Simulation summary

When a C atom (in C5H15N2Si; bonded to 3 H and N; one of 4 alike) of the adsorbed product of the step O-H* + SiMe2(NMe2)2 → O-SiMe(NMe2)2* + CH4 on SiO₂ (amorphous, 4.1 surface OH per nm²) (coverage = 0.69/nm2) is calculated with HSE06 ΔSCF on r2SCAN+rVV10 geometries (remark: its lab check passed, but had no case like this; one small patch, and a learned potential made the glass; the surface is metastable, as it has a lower form; the product may have lower forms), the C 1s XPS peak position on a binding-energy scale zeroed at the adsorbate-free surface's vacuum level and calibrated with one measured line is 290.96 eV.